Calculated properties

Formula & Space group & System & Theory & Remark & Result \\
\hline
cubic Y2O3 & Ia-3 & Zr on Y's site next to a vacancy of Y, in the lowest form on its migration path & HSE06 hybrid DFT & a rival form or path lies close; not checked against measurements & charge-state -2 relaxation volume, Fermi level pinned to the valence band edge 3.5 Å3; relaxation volume at charge -2, Fermi level at the bottom of the conduction band -5.8 Å3 \\
zinc-blende ZnS & F$\bar{4}$3m & nearest-neighbor Cu$_{\mathrm{Zn}}$–V$_{\mathrm{Zn}}$ pair, in the lowest-lying minimum on its diffusion path & HSE06 hybrid DFT & the pair may not be bound; not checked against measurements & charge-state -3 relaxation volume, Fermi level pinned to the valence band edge -7.9 Å3; relaxation volume at charge -3, Fermi level at the bottom of the conduction band -38.3 Å3 \\
monoclinic HfO2 & P21/c & Sc on Hf's site next to a vacancy of O, in its lowest form at each charge & HSE06 hybrid DFT & not checked against measurements & V$_{rel}$ (q = 0) -1.6 Å3 \\
Al1 Ir1 & Pm$\bar{3}$m & Br$_{\mathrm{i}}$, alternative low-energy configuration, Br coordinated to 2 Al and 4 Ir, 1.57 Å from the closest Al site of the defect-free lattice & r2SCAN meta-GGA & the real crystal is probably full of vacancies, unlike this ideal one; rough, from a coarse k-mesh & Ω$_{rel}$ 33.5 Å3 \\
wurtzite ZnO & P63mc & Cr on Zn's site, in its lowest form at each charge & DD-r2SCAN & not checked against measurements & charge-state +1 relaxation volume, Fermi level pinned to the valence band edge 2.0 Å3; relaxation volume at charge +1, Fermi level at the bottom of the conduction band 4.5 Å3; rate of change of the formation energy with equibiaxial tensile strain in (001), charge +1, Fermi level at the top of the valence band -79 meV/%; minimum ∂E$_{form}$/∂ε over orientations, uniaxial tension along [100] with lateral relaxation, charge state +1, Fermi level at E$_v$ -49 meV/%; max ∂E$_{form}$/∂ε for [100] uniaxial stress, tension positive, maximum taken over orientations, charge state q = +1, ε$_F$ = VBM -8 meV/% \\
wurtzite GaN & - & nearest-neighbor Li$_{\mathrm{Ga}}$–Zn$_{\mathrm{Ga}}$ pair, most stable configuration of each charge state & DD-r2SCAN & not checked against measurements & charge-state -1 relaxation volume, Fermi level pinned to the valence band edge 4.9 Å3; relaxation volume at charge -1, Fermi level at the bottom of the conduction band -1.1 Å3; rate of change of the formation energy with equibiaxial tensile strain in (001), charge -1, Fermi level at the top of the valence band -96 meV/%; minimum ∂E$_{form}$/∂ε over orientations, uniaxial tension along [100] with lateral relaxation, charge state -1, Fermi level at E$_v$ -52 meV/%; max ∂E$_{form}$/∂ε for [100] uniaxial stress, tension positive, maximum taken over orientations, charge state q = -1, ε$_F$ = VBM -22 meV/% \\
monoclinic ZrO2 & P21/c & La on Zr's site next to interstitial H, in its lowest form at each charge & DD-r2SCAN & not checked against measurements & charge-state -2 relaxation volume, Fermi level pinned to the valence band edge 16.4 Å3; relaxation volume at charge -2, Fermi level at the bottom of the conduction band 15.8 Å3; rate of change of the formation energy with equibiaxial tensile strain in (001), charge -2, Fermi level at the top of the valence band -243 meV/%; formation energy strain slope, uniaxial tension ∥ [100], q = -2, E$_F$ − E$_{VBM}$ = 0 -127 meV/% \\
zinc-blende GaP & - & nearest-neighbor Mg$_{\mathrm{Ga}}$–Si$_{\mathrm{Ga}}$ pair, most stable configuration of each charge state & HSE06 hybrid DFT & not checked against measurements & V$_{rel}$ (q = 0) 2.6 Å3; min. slope of formation energy vs. (001) biaxial tensile strain across orientational variants of the defect, charge 0 -25 meV/%; upper bound over defect orientations of the formation energy change per unit tensile biaxial strain in the (001) plane, defect charge 0 -12 meV/%; rate of change of the formation energy with uniaxial-stress tensile strain along [110], q = 0, lowest value over orientations -15 meV/%; maximum ∂E$_{form}$/∂ε over orientations, uniaxial tension along [110] with lateral relaxation, charge state 0 -5 meV/% \\
α-quartz SiO2 & P3221 & B on Si's site next to interstitial Li, in its lowest form at each charge & r2SCAN meta-GGA & not checked against measurements & charge-state +1 relaxation volume, Fermi level pinned to the valence band edge 0.0 Å3; relaxation volume at charge +1, Fermi level at the bottom of the conduction band 14.9 Å3 \\
Al & Fm$\bar{3}$m & Br bound to a monovacancy, nearest neighbors of Br: 12 Al & r2SCAN meta-GGA & rough, from a coarse k-mesh & Ω$_{rel}$ 9.6 Å3 \\
beta-Si3N4 & P63/m & C on Si's site next to C on Si's site, in its lowest form at each charge & r2SCAN meta-GGA & not checked against measurements & charge-state -2 relaxation volume, Fermi level pinned to the valence band edge -7.3 Å3; relaxation volume at charge -2, Fermi level at the bottom of the conduction band -12.0 Å3; rate of change of the formation energy with equibiaxial tensile strain in (001), charge -2, Fermi level at the top of the valence band 347 meV/%; minimum ∂E$_{form}$/∂ε over orientations, uniaxial tension along [100] with lateral relaxation, charge state -2, Fermi level at E$_v$ 36 meV/%; max ∂E$_{form}$/∂ε for [100] uniaxial stress, tension positive, maximum taken over orientations, charge state q = -2, ε$_F$ = VBM 221 meV/% \\
HfZrO4 & Pc & Ga on Hf's site next to W on Hf's site, an ordered alloy, in its lowest form at each charge & HSE06 hybrid DFT & not checked against measurements & V$_{rel}$ (q = 0) -5.2 Å3 \\
zircon-type HfSiO$_4$ & - & nearest-neighbor Si$_{\mathrm{Hf}}$–V$_{\mathrm{O}}$ pair, most stable configuration of each charge state & HSE06 hybrid DFT & not checked against measurements & charge-state -1 relaxation volume, Fermi level pinned to the valence band edge -0.4 Å3; relaxation volume at charge -1, Fermi level at the bottom of the conduction band -4.3 Å3 \\
β-Ga$_2$O$_3$ & - & nearest-neighbor Hf$_{\mathrm{Ga}}$–Zn$_{\mathrm{Ga}}$ pair, most stable configuration of each charge state & DD-r2SCAN & not checked against measurements & charge-state +1 relaxation volume, Fermi level pinned to the valence band edge 11.9 Å3; relaxation volume at charge +1, Fermi level at the bottom of the conduction band 19.1 Å3 \\
α-Al$_2$O$_3$ & - & nearest-neighbor C$_{\mathrm{Al}}$–H$_{\mathrm{i}}$ pair, most stable configuration of each charge state & DD-r2SCAN & depends on the cell's size; not checked against measurements & charge-state +2 relaxation volume, Fermi level pinned to the valence band edge 6.7 Å3; relaxation volume at charge +2, Fermi level at the bottom of the conduction band 22.8 Å3; rate of change of the formation energy with equibiaxial tensile strain in (001), charge +2, Fermi level at the top of the valence band 182 meV/%; minimum ∂E$_{form}$/∂ε over orientations, uniaxial tension along [100] with lateral relaxation, charge state +2, Fermi level at E$_v$ 45 meV/%; max ∂E$_{form}$/∂ε for [100] uniaxial stress, tension positive, maximum taken over orientations, charge state q = +2, ε$_F$ = VBM 81 meV/% \\
Si2 Ti1 & Cmcm & Ar$_{\mathrm{i}}$, another low-energy configuration, substitutional Ar on the Si sublattice with the ejected Si left off-lattice, Ar with 2 Ti and 7 Si neighbors and 0.69 Å from the closest Si site of the perfect crystal & r2SCAN meta-GGA & rough, from a coarse k-mesh & Ω$_{rel}$ 33.1 Å3 \\
rock-salt MgO & - & nearest-neighbor Na$_{\mathrm{Mg}}$–Ti$_{\mathrm{Mg}}$ pair, most stable configuration of each charge state & HSE06 hybrid DFT & not checked against measurements & V$_{rel}$ (q = 0) 6.0 Å3 \\
N2 O1 Si2 & Cmc2$_1$ & nearest-neighbor C$_{\mathrm{N}}$–P$_{\mathrm{Si}}$ pair, most stable configuration of each charge state & DD-r2SCAN & not checked against measurements & V$_{rel}$ (q = 0) -0.9 Å3; rate of change of formation energy with (001) in-plane biaxial tensile strain at charge 0 36 meV/%; strain derivative of the defect formation energy under uniaxial tension along [100], charge state 0 29 meV/% \\
wurtzite AlN & - & nearest-neighbor Sc$_{\mathrm{Al}}$–Y$_{\mathrm{Al}}$ pair, most stable configuration of each charge state & HSE06 hybrid DFT & not checked against measurements & charge-state -1 relaxation volume, Fermi level pinned to the valence band edge 22.1 Å3; relaxation volume at charge -1, Fermi level at the bottom of the conduction band 15.1 Å3; rate of change of the formation energy with equibiaxial tensile strain in (001), charge -1, Fermi level at the top of the valence band -573 meV/%; minimum ∂E$_{form}$/∂ε over orientations, uniaxial tension along [100] with lateral relaxation, charge state -1, Fermi level at E$_v$ -221 meV/%; max ∂E$_{form}$/∂ε for [100] uniaxial stress, tension positive, maximum taken over orientations, charge state q = -1, ε$_F$ = VBM -189 meV/% \\
CuAu-I ordered In$_{0.5}$Ga$_{0.5}$As & P$\bar{4}$m2 & nearest-neighbor S$_{\mathrm{As}}$–H$_{\mathrm{i}}$ pair, ordered alloy, ground-state structure in each charge state & r2SCAN meta-GGA & not checked against measurements & V$_{rel}$ (q = 0) 4.7 Å3; rate of change of formation energy with (001) in-plane biaxial tensile strain at charge 0 -36 meV/%; strain coefficient of the formation energy (tension positive) for uniaxial loading along [100] of the tetragonal cell with free lateral relaxation, most negative or least positive over orientations, charge 0 -40 meV/%; max ∂E$_{form}$/∂ε for uniaxial stress along tetragonal [100], tension positive, maximum taken over orientations, charge state q = 0 4 meV/% \\
rhombohedral LaAlO$_3$ & R$\bar{3}$c & Mn$_{\mathrm{i}}$, in the lowest-lying minimum on its diffusion path & DFT (PBEsol) & rough, as the host's stress is far from linear; a rival form or path lies close; not checked against measurements & V$_{rel}$ (q = 0) 12.6 Å3 \\
bixbyite In$_2$O$_3$ & - & nearest-neighbor N$_{\mathrm{O}}$–W$_{\mathrm{In}}$ pair, most stable configuration of each charge state & DD-r2SCAN & the pair may not be bound; not checked against measurements & charge-state +4 relaxation volume, Fermi level pinned to the valence band edge 8.0 Å3; relaxation volume at charge +4, Fermi level at the bottom of the conduction band 30.8 Å3; minimum dE_f/dε over defect orientations for biaxial tensile strain in the (001) plane, q = +4, E$_F$ at the VBM -137 meV/%; (dE_f/dε_∥)_max over orientations, (001) biaxial strain, tension positive, q = +4, E$_F$ = E$_{VBM}$ -58 meV/%; minimum ∂E$_{form}$/∂ε over orientations, uniaxial tension along [110] with lateral relaxation, charge state +4, Fermi level at E$_v$ -62 meV/%; max ∂E$_{form}$/∂ε for [110] uniaxial stress, tension positive, maximum taken over orientations, charge state q = +4, ε$_F$ = VBM 10 meV/% \\
alpha-quartz GeO$_2$ & - & nearest-neighbor F$_{\mathrm{O}}$–Y$_{\mathrm{Ge}}$ pair, most stable configuration of each charge state & r2SCAN meta-GGA & not checked against measurements & charge-state +1 relaxation volume, Fermi level pinned to the valence band edge 8.8 Å3; relaxation volume at charge +1, Fermi level at the bottom of the conduction band 15.5 Å3 \\
NiAl & Pm-3m & interstitial I, another low site, I takes a site of Al and pushes that atom out, I next to 8 Ni and 7 Al, one Al atom moved from its own site to a site of Ni, host Ni displaced off the lattice sites, 0.19 Å from the nearest ideal Al site & r2SCAN meta-GGA & rough, from a coarse k-mesh & Ω$_{rel}$ 38.2 Å3 \\